DFT results

[ωB97M-V/SMD//B3LYP-D4] second transition structure in the reaction where the H2F3⁻ anion cleaves the Si–N bond of Si(NH2)F2–N(SiH3)2 (a molecular model of silicon nitride) in water, 3 further explicit waters, etchant at 1 mol/L, associative path; at this point: 2 H transfers: Wiberg index of the scissile Si–N bond to the leaving group = 0.72, IAO charge on the central Si atom = 1.92 e, IAO charge q(N) of the leaving atom = -1.33 e
[LAK on r2SCAN geometries] amorphous gallium-zinc oxide (5:1 Ga:Zn), O atom (bonded to 2 Ga and 1 Zn; 3.76 Å from the defect) at an O vacancy holding one H (charge +1; as H on metal; the missing O was bonded to 2 Ga and 1 Zn; nearest metals Ga at 1.6 Å, Zn at 2.3 Å, Ga at 2.8 Å, Ga at 2.8 Å and Ga at 3.2 Å) (remark: such values missed their lab check; a learned potential made the glass): electric quadrupole coupling constant C_Q of the O-17 nucleus = 4.42 MHz
[PBEsol on HSE06 geometries] w-aluminum nitride, Ca_Al–H_i complex, charge -1, spin 1/2, about Cs symmetry, nucleus: Ca with 4 N at 2.19 to 2.24 Å and 1 H at 2.27 Å, part of the defect, 2.27 Å from the atom with the most spin (remark: this charge is never the stable one): ⁴³Ca quadrupolar coupling constant C_Q = -0.85 MHz, Voronoi spin population of the atom = 0.004 electrons
[HSE06 on r2SCAN geometries] amorphous indium-zinc oxide (2:1 In:Zn), Zn atom (bonded to 4 O; 2.62 Å from the defect) at interstitial H (charge +1; as a hydroxyl; nearest metals In at 2.6 Å, Zn at 2.6 Å, In at 2.7 Å, In at 2.7 Å and In at 3.0 Å) (remark: such values missed their lab check; a learned potential made the glass; includes a lasting rearrangement of the glass): C_Q (e²qQ/h) of ⁶⁷Zn = 40.6 MHz
[ωB97M-V/SMD//B3LYP-D4] hydrolytic Hf–N bond scission by H2O in aqueous solution (oxidised hafnium nitride surface modelled as a Hf(OH)3-NH2 cluster), 3 further explicit waters, in pure water, hydrolysis (remark: this method missed its lab check; the change with temperature is unreliable; the metal has fewer neighbors than in many solids, so may react far more easily than its film; the metal may hold too few waters; ωB97M-V's barriers on metals are below measured ones): ΔG‡(80 °C, largest rise from reactants or any earlier minimum) = 47.2 kJ mol⁻¹, common logarithm of the transition-state theory (TST) rate per bond per second in pure water at 80 °C = 5.9, ΔG‡(160 °C, largest rise from reactants or any earlier minimum) = 48.1 kJ mol⁻¹, common logarithm of the transition-state theory (TST) rate per bond per second in pure water at 160 °C = 7.2
[harmonic transition-state theory on optB88-vdW//rev-vdW-DF2] reaction Mo(C6H6)2* → Mo(cyclo[CCHCHCHCHCH])(C6H6)* + H* on Mo(321) precovered with 1.2 C6H6 per nm², 1.67 nm² cell (remark: the same calculation in rev-vdW-DF2 missed its lab check on clean surfaces' barriers; DFT didn't follow the whole path; may be too fast, as any rise to the separated fragments isn't counted): base-10 logarithm of the reaction probability per incident gas molecule at 300 °C, if not blocked by the layer = 0.0
[ωB97X-D3(BJ)] gaseous TaO(OH)(OtBu)2⁻, doublet, in loosely held pieces, anion of: bis(tert-butoxo)(hydroxo)oxotantalum (remark: the ion is at best metastable): zero-point energy = 7.142 eV
[r2SCAN] orthorhombic TiSi2 (titanium disilicide) [Cmcm], Ni_Si defect, the lowest of the inequivalent sites, rich limits set by the pure elements or spontaneous vacancies, ignoring other compounds (remark: not checked against measurements): Ni impurity formation energy in the Ti-rich limit, referenced to bulk Ni = -1.27 eV, Ni impurity formation energy in the Si-rich limit, referenced to bulk Ni = -0.57 eV
[PBE0-D3(BJ)/SMD//B3LYP-D4] Ge-N scission by H3PO4 at an oxidized Ge nitride surface (aqueous, cluster model GeF3-NHGe(OH)3), 3 further explicit waters, etchant at 1 mol/L, associative path (remark: this method missed its lab check; no saddle was found, so a constrained structure stands in for it): free energy of TS1 (Ge–O formation with H transfer) relative to the isolated reactants at 25 °C = 18.4 kJ mol⁻¹
[r2SCAN ΔSCF on r2SCAN+rVV10 geometries] pristine nickel (111) substrate, Cl atom (bonded to 3 Ni of the surface) of the adsorbed product of the step MoCl5 → MoCl4* + Cl*, coverage 1.20 per nm² (remark: not checked against measurements; the product may have lower forms): ΔBE(Cl 2p3/2) vs. Cl bonded to H in HCl(g) (adsorbate-free surface work function Φ added) = -3.92 eV, Cl 2p3/2 BE shift, initial-state part (adsorbate-free surface WF added, reference: Cl bonded to H in gas-phase HCl) = 0.46 eV, Cl 2p3/2 BE shift due to final-state effects, referenced to Cl bound to H in HCl vapor (WF of the adsorbate-free surface added to the BE) = -4.38 eV
[one-shot HSE06 on r2SCAN+rVV10 orbitals and geometries] (0001)-cut slab of B4 (wurtzite, P63mc) AlN with 7 cationic layers and vacuum on both sides, 2×2 cell, with 3 × (OH⁻ added on the positive face and H⁺ added on the negative face), doped with 1 In for Al per 33 Å² cell, dopants in the outermost cation layer at the polarization's positive face (remark: not checked against measurements): solution energy (taking up wurtzite InN and giving off wurtzite AlN) = -0.450 eV per In
[HSE06 on r2SCAN geometries] a-In–Ga–Zn–O with cation ratio In:Ga:Zn = 1:3:6, In atom (with a share of the trapped electrons; neighbours O at 2.16, 2.19, 2.24 and 2.27 Å; nearest metal In at 2.84 Å; 2.75 Å from the defect) at interstitial H (charge -1; as a hydroxyl; nearest metals Zn at 2.5 Å, Zn at 2.6 Å, In at 2.7 Å, In at 2.8 Å and In at 3.1 Å) (remark: such values missed their lab check, which had only other elements; a learned potential made the glass; metals trap two of the electrons, and in HSE06 such forms are almost never as stable as charge +1): C_Q (e²qQ/h) of ¹¹⁵In = 338 MHz, EFG asymmetry parameter η = 0.81
[RPBE//rev-vdW-DF2] adsorbed F atom on the Si-terminated (011) surface of PtSi (cell axes b < a < c) carrying 10.1 preadsorbed Si per nm², 1.58 nm² cell (remark: the same calculation in rev-vdW-DF2 missed its lab check on clean surfaces): adsorbate binding energy (negative = attractive) = -5.18 eV, weakening of adsorption relative to the clean surface (positive if weaker) = 0.12 eV
[LAK on r2SCAN geometries] amorphous In-Ga-Zn oxide (In:Ga:Zn = 4:2:3), O atom (bonded to 2 In and 1 Zn; 2.99 Å from the defect) at an O vacancy with one H 3.4 Å away (charge -1; as H on metal; the missing O was bonded to 1 In, 1 Ga and 2 Zn; the metals nearest to the vacant site are In at 1.4 Å, In at 2.1 Å, In at 2.1 Å, Zn at 3.0 Å and Ga at 3.4 Å) (remark: such values missed their lab check; a learned potential made the glass; metals trap two of the electrons, and in HSE06 such forms are almost never as stable as charge +1): electric quadrupole coupling constant C_Q of the O-17 nucleus = 5.83 MHz
[optB88-vdW on rev-vdW-DF2 geometries] pristine (111) facet of Pt, ordered monolayer of the alcohol C4H10O (R-OH → RO* + ½ H2, R = butyl), 5 molecules per nm², 1 per cell (remark: this kind of calculation missed its lab check; such changes were mostly too negative; noisy by about 0.05 eV): ΔΦ = -1.26 eV
[r2SCAN+rVV10] α-cristobalite SiO2(101) at 4.9 Si-CH3 groups/nm², etch step (*O)3Si(CH3) + HF(g) → (*O)2SiF(CH3) + *OH (HF breaking the Si-O back bond), 1.63 nm² cell (remark: not checked against measurements): pre-reaction adsorption energy (negative = favorable) = -0.47 eV, ΔE (separated reactants → product) = 0.48 eV, ΔE_r for the best of the sites examined (separated reactants to product) = -0.45 eV